VW3C4 in P63/mmc, partner: Ni(001) | a learned potential, on a structure that it relaxed and DFT didn't | work of adhesion to Ni(001) by a learned potential, on a structure that it relaxed and DFT didn't: 3.63 J/m² | wetting ratio with Ni(001) by a learned potential, on a structure that it relaxed and DFT didn't: 0.68 | energy of the interface with Ni(001) by a learned potential, on a structure that it relaxed and DFT didn't: 3.05 J/m²